Calculated properties

At the DFT-r2SCAN level, Ge as a dilute alloying solute in Ta3C (R-3m) shows a heat of solution of germanium on the carbon sublattice of 2.96 eV, a C-site substitutional solution enthalpy of Ge at solute saturation of 4.27 eV and a Ge_C defect relaxation volume ΔV_rel of 13.0 Å3.